Simulation summary

compound; space group; system; functional; remark; result
InNiCoHf; F4̄3m, cubic; -; HSE06 hybrid DFT; -; "electronic DOS in a window of about ±0.4 eV centered on the Fermi energy 0.147 states/eV per atom; spin polarization near the Fermi level 80.50 %; max. atomic spin moment m_s 1.787 μ_B"
Bi₅S₇; C2/m, monoclinic; neutral S vacancy (VS) (site 3 of 4), 36-atom cell, S-rich; r2SCAN meta-GGA; -; formation enthalpy 1.08 eV
ZrScSi; P4/nmm, tetragonal; neutral Zr vacancy (VZr), 24-atom cell, from the pure elements; GGA-PBEsol; -; formation enthalpy 1.74 eV
InLuBa₂O₅; Cm, monoclinic; -; HSE06 hybrid DFT; -; alloy formation enthalpy from the C2/m parent compounds Ba₂Lu₂O₅ and Ba₂In₂O₅ 0.859 meV/atom
NiLi₂O₆I; R3, rhombohedral; neutral Li-on-I antisite (LiI), 40-atom cell; PBEsol+DMFT; -; "largest persistent d-electron local moment in the paramagnet 1.439 μ_B; largest unscreened (instantaneous) d-shell local moment 1.637 μ_B"
GeBi2Se4; R-3m; -; HSE12; -; calculated lowest direct bandgap 1.019 eV
AgCo₄Nb; F4̄3m, cubic; -; GGA-PBEsol; -; bulk modulus 214 GPa
Sb₂SSe₂; R3m, rhombohedral; freestanding sheet, 2 layers; rVV10; -; cleaving energy 0.44 J m⁻²
MnFe2Ni2; R-3m; -; HSE06 hybrid DFT; -; "electronic DOS in a window of about ±0.2 eV centered on the Fermi energy 0.260 states/eV per atom; spin polarization near the Fermi level -7.66 %; max. atomic spin moment m_s 4.031 μ_B"
Zr4BTe4; C2/m; (010) surface, 7.5 Å film; GGA-PBEsol; -; calculated band-gap energy 0.00 eV
WTi2O6; -; (10-10) film, about 13 Å thick (on the ordered crystal's own axes), with Mo for the outermost Ti; HISS; doubtful: this k-mesh is coarse for a metal; vacuum work function 3.09 eV
Sr2MgIn2; P4/mbm; Sn substituting for In, 1 in 12; HSE06 hybrid DFT; -; substitution energy E_sub -0.53 eV
La5B2N4O2; P-1; neutral B vacancy, 26-atom cell, from the pure elements; OFR2; doubtful: it includes the strain energy of another functional's geometry; formation enthalpy 3.02 eV
NiCo₃; Pm3̄m, cubic; (111) slab, 4.0 Å film; mBEEF; -; "electronic DOS in a window of about ±0.2 eV centered on the Fermi energy 0.881 states/eV per atom; spin polarization near the Fermi level -65.35 %; max. atomic spin moment m_s 1.956 μ_B"
Mg5Pt6Al; Immm; neutral Pt-on-Mg antisite (site 2 of 3), 24-atom cell; r2SCAN+SOC; -; electronic DOS in a window of about ±0.4 eV centered on the Fermi energy 0.247 states/eV per atom
WHfSi; Pnma, orthorhombic; (100) slab, 3.4 Å film; r2SCAN meta-GGA; -; γ_surf 3.05 J m⁻²
MgBa₂H₆; P3̄m1, trigonal; -; WC; doubtful: it includes the strain energy of another functional's geometry; formation energy -0.62 eV atom⁻¹
TlThTe₂Br; P2₁/m, monoclinic; (010) slab, 8.9 Å film; N12-SX; doubtful: it includes the strain energy of another functional's geometry; γ_surf 0.34 J m⁻²
InSbTe₂S; Cm, monoclinic; -; HSE06+D3(BJ); doubtful: the gap is so narrow that the bands may be inverted; directionally averaged hole effective mass (harmonic mean) 0.472 mₑ
TiAg2Cu3Al4; Cm; (010) surface, 6.2 Å film; PET-OMat-S (machine-learned potential); -; γ_surf 1.09 J m⁻²
Ni₂CaO₅; Cmcm, orthorhombic; Cu dopant on a Ni site (CuNi), 25% Cu; r2SCAN meta-GGA; "not the ground state; doubtful"; M_tot per cell 6.101 μ_B
NiCoTi₂Si₂; Pmc2₁, orthorhombic; neutral Co-on-Ni antisite (CoNi), 24-atom cell; GGA-PBEsol; doubtful: the average over energy may be far from the value at the Fermi level itself, and can even change the other way; electronic DOS in a window of about ±0.4 eV centered on the Fermi energy 0.744 states/eV per atom
AlRu₃Sc₂; Cmmm, orthorhombic; (100) slab, 8.7 Å film; rev-vdW-DF2; -; vacuum work function 4.48 eV
W₂Zr₂C₃; R3̄m, rhombohedral; Hf dopant on a W site (HfW), 1 in 8; GGA-PBEsol; -; electronic DOS in a window of about ±0.4 eV centered on the Fermi energy 0.327 states/eV per atom
Rh₂MgSi; Cmcm, orthorhombic; -; rev-vdW-DF2; -; electronic DOS in a window of about ±0.4 eV centered on the Fermi energy 0.522 states/eV per atom
MgCdSSe; P4/mmm; (110) surface, 13.6 Å film; PBEsol+D3(BJ); doubtful: it includes the strain energy of another functional's geometry; γ_surf 0.71 J m⁻²
ZrVB4; P6/mmm; -; optB88-vdW; -; electronic DOS in a window of about ±0.4 eV centered on the Fermi energy 0.347 states/eV per atom
Zn₉Mg₂Sr; C2/m, monoclinic; neutral Zn vacancy (VZn) (site 1 of 3), 36-atom cell; vdW-DF2; -; electronic DOS in a window of about ±0.4 eV centered on the Fermi energy 0.268 states/eV per atom
Pd₃V₁₃; Amm2, orthorhombic; neutral vanadium vacancy (Vac_V) (site 1 of 7), 32-atom cell; r2SCAN meta-GGA; -; electronic DOS in a window of about ±0.4 eV centered on the Fermi energy 1.071 states/eV per atom
ordered In₀.₈Ga₀.₂As; I4̄m2, tetragonal; neutral Ga-on-In antisite (GaIn) (site 1 of 2), 30-atom cell, from the pure elements; PET-OMAD-S+D3(BJ) (machine-learned potential); -; formation enthalpy -0.23 eV
SnAlS₂; I4/mcm, tetragonal; (100) slab, 11.7 Å film; DFT-LDA; -; γ_surf 0.28 J m⁻²
W2Si; I4/mcm; -; rSCAN; -; electronic DOS in a window of about ±0.4 eV centered on the Fermi energy 0.550 states/eV per atom